Computed values

Compound & Space group & Theory & Remark & Calculated VBM–CBM gap [eV] \\
\hline
FeI3 & P63/mcm & r2SCAN+rVV10 & - & 0.58 \\
tetragonal Li1 Na2 Sb2 Sc1 & P4̄m2, No. 115 & r²SCAN & - & 1.18 \\
cubic Al1 F6 Li1 Rb2 & Fm3̄m, No. 225 & an optimally tuned hybrid with spin-orbit coupling & - & 13.49 \\
rhombohedral Ho1 Lu1 O3 & R32, No. 155 & optB86b-vdW & 4f levels left out & 4.20 \\